Calculated properties

## bare tetragonal SrTiO3(001), TiO2-ended, ordered monolayer of the phosphonic acid C18H39O3P (R-PO(OH)2 → RPO3H* + H*, R = octadecyl, H* on a surface anion)
BEEF-vdW on rev-vdW-DF2 geometries results
remark: not checked against measurements; a small difference, which magnifies errors
ΔE per added molecule (2.20 → 3.30 molecules/nm², ΔE < 0 favorable): -4.0 eV
ΔE per added molecule (3.30 → 4.95 molecules/nm², ΔE < 0 favorable): -1.1 eV

## bare rutile TiO₂(110), ordered monolayer of the phosphonic acid C6H6F9O3P (R-PO(OH)2 → RPO3H* + H*, R = 1H,1H,2H,2H-perfluorohexyl, H* on a surface anion)
rev-vdW-DF2 results
remark: not checked against measurements; sensitive to the slab's thickness; a small difference, which magnifies errors; at one density or more, protons moved, so the layer isn't quite the equation's product
ΔE per added molecule (2.61 → 3.49 molecules/nm², ΔE < 0 favorable): -1.7 eV

## OH-terminated 4H-SiC(0001), one OH per outermost Si atom, ordered monolayer of the aminosilane C15H35NOSi (O-H* + R-SiMe2(NMe2) → O-SiMe2R* + HNMe2, R = 11-hydroxyundecyl)
BEEF-vdW on rev-vdW-DF2 geometries results
remark: not checked against measurements; on the hexagonally stacked one of this polytype's two terraces; a small difference, which magnifies errors; at one density or more, the reference surface relaxed to a lower form
ΔE per added molecule (2.04 → 2.44 molecules/nm², ΔE < 0 favorable): 0.4 eV

## bare RuAl(110) surface, ordered monolayer of the carboxylic acid C11H5F17O2 (R-COOH → RCOO* + ½ H2, R = 1H,1H,2H,2H-perfluorodecyl)
r2SCAN+rVV10 on rev-vdW-DF2 geometries results
remark: not checked against measurements; r2SCAN+rVV10's magnetism here may be an artefact; a small difference, which magnifies errors
ΔE per added molecule (2.28 → 2.66 molecules/nm², ΔE < 0 favorable): -3.1 eV
ΔE per added molecule (2.66 → 3.19 molecules/nm², ΔE < 0 favorable): -1.7 eV

## pristine (111) facet of Rh, ordered monolayer of the alcohol C8H18O (R-OH → RO* + ½ H2, R = octyl)
rev-vdW-DF2 results
remark: not checked against measurements; a small difference, which magnifies errors
ΔE per added molecule (4.02 → 4.60 molecules/nm², ΔE < 0 favorable): -0.5 eV
ΔE per added molecule (4.60 → 5.36 molecules/nm², ΔE < 0 favorable): -0.2 eV

## pristine (110) facet of Mo, ordered monolayer of the amine C6H7N (R-NH2 → RNH2*, R = phenyl)
optB88-vdW on rev-vdW-DF2 geometries results
remark: not checked against measurements; a small difference, which magnifies errors; at one density or more, a ring has leant over, and binds through its carbons
ΔE per added molecule (3.58 → 4.09 molecules/nm², ΔE < 0 favorable): -0.6 eV

## pristine (110) facet of W, ordered monolayer of the sulfonic acid C18H38O3S (R-SO3H → RSO3* + ½ H2, R = octadecyl)
r2SCAN+rVV10 on rev-vdW-DF2 geometries results
remark: not checked against measurements; a small difference, which magnifies errors
ΔE per added molecule (3.54 → 4.04 molecules/nm², ΔE < 0 favorable): -4.4 eV
ΔE per added molecule (4.04 → 4.72 molecules/nm², ΔE < 0 favorable): -5.0 eV

## bare θ-TaN(0001), Ta termination, ordered monolayer of the phosphonic acid C8H19O3P (R-PO(OH)2 → RPO3H* + ½ H2, R = octyl)
optB88-vdW on rev-vdW-DF2 geometries results
remark: not checked against measurements; the uncoated surface has a lower, rebuilt form; a small difference, which magnifies errors; at one density or more, a head's P has sunk onto the metal, so it's no plain phosphonate; at one density or more, a packing that reacted further is lower, so the layer may not last; at one density or more, a proton has passed between the heads, so the equation gives their average form
ΔE per added molecule (3.36 → 3.84 molecules/nm², ΔE < 0 favorable): -7.2 eV
ΔE per added molecule (3.84 → 4.48 molecules/nm², ΔE < 0 favorable): -3.0 eV

## OH-terminated α-quartz SiO₂(0001) with 9.7 geminal OH groups per nm², ordered monolayer of the aminosilane C10H12F5NSi (O-H* + R-SiMe2(NMe2) → O-SiMe2R* + HNMe2, R = pentafluorophenyl)
BEEF-vdW on rev-vdW-DF2 geometries results
remark: not checked against measurements; a small difference, which magnifies errors
ΔE per added molecule (1.95 → 2.44 molecules/nm², ΔE < 0 favorable): 1.1 eV

## bare TiN(100) surface, ordered monolayer of the phosphonic acid C12H24F3O3P (R-PO(OH)2 → RPO3H* + ½ H2, R = 12,12,12-trifluorododecyl)
BEEF-vdW on rev-vdW-DF2 geometries results
remark: not checked against measurements; a small difference, which magnifies errors
ΔE per added molecule (3.20 → 3.74 molecules/nm², ΔE < 0 favorable): -2.5 eV
ΔE per added molecule (3.74 → 4.48 molecules/nm², ΔE < 0 favorable): -3.7 eV

## bare AlN(10-10) surface, ordered monolayer of the thiol C6HF5S (R-SH → RS* + H*, R = pentafluorophenyl, H* on a surface anion)
rev-vdW-DF2 results
remark: not checked against measurements; a small difference, which magnifies errors
ΔE per added molecule (2.59 → 3.24 molecules/nm², ΔE < 0 favorable): -3.5 eV
ΔE per added molecule (3.24 → 4.32 molecules/nm², ΔE < 0 favorable): -1.9 eV

## pristine (111) facet of Ni, ordered monolayer of the alkyne C14H26 (R-C≡CH → RCC* + ½ H2, R = dodecyl)
r2SCAN+rVV10 on rev-vdW-DF2 geometries results
remark: not checked against measurements; a small difference, which magnifies errors
ΔE per added molecule (3.85 → 4.81 molecules/nm², ΔE < 0 favorable): -3.1 eV
ΔE per added molecule (4.81 → 5.50 molecules/nm², ΔE < 0 favorable): -3.0 eV